Computed values

crystal; system; theory; remark; highest harmonic vibrational frequency of H [cm⁻¹]; H Bader charge [e]
V_O + 1H defect complex in low-density a-InGaZnO4, ρ = 5.24 g cm⁻³; charge state +1, H bonded to Zn (1.74 Å) and In (1.86 Å), closest O 2.71 Å away from H; DFT-r2SCAN; "a learned potential made the glass; this method's wavenumbers just missed their lab check"; 1426; -0.41